Th-Co compound Th2Co7 in P63/mmc by r²SCAN -> mean Bader atomic volume of thorium 20.4 Å3, mean Bader atomic volume of cobalt 13.1 Å3